Computed values

[r2SCAN meta-GGA] Mg₃Ga₃Al (C2/m): states at the Fermi level per eV per atom of its element (Ga 4s) = 0.058, states at the Fermi level per eV per atom of its element (Ga 4p) = 0.39, states at the Fermi level per eV per atom of its element (Al 3p) = 0.19